r²SCAN+rVV10 run on tetragonal BiAg2Y5(100) surface (I4/mcm) finished: surface energy σ = 1.20 J/m^2
r²SCAN+rVV10 run on orthorhombic strontium zinc oxide(101) surface (Pnma) finished: surface energy σ = 1.11 J/m^2
r²SCAN run on magnesium scandium selenide spinel(311) surface finished: surface energy σ = 0.67 J/m^2
r²SCAN+rVV10 run on orthorhombic PtCo8(010) surface (Cmcm) finished: surface energy σ = 2.50 J/m^2
r²SCAN run on tetragonal La2PbTe4(211) surface (I-42d) finished: surface energy σ = 0.41 J/m^2
r²SCAN+rVV10 run on monoclinic In15HoSb16(001) surface (Cm) finished: surface energy σ = 0.48 J/m^2
r²SCAN+rVV10 run on tetragonal Sn4SbTe3(105) surface (I4/mmm) finished: surface energy σ = 0.41 J/m^2
r²SCAN run on monoclinic BiCsSiS4(10-2) surface (P21/c) (remark: perhaps lowered by a distortion) finished: surface energy σ = 0.17 J/m^2
r²SCAN+rVV10 run on orthorhombic ordered GeTe0.8S0.2(141) surface (Imm2) finished: surface energy σ = 0.38 J/m^2
r²SCAN run on orthorhombic InTi4N2(023) surface (Cmcm) finished: surface energy σ = 1.77 J/m^2
r²SCAN run on cubic sodium thallide(331) surface (Fd-3m) finished: surface energy σ = 0.35 J/m^2
r²SCAN run on orthorhombic In3AsO7(221) surface (C2221) finished: surface energy σ = 1.34 J/m^2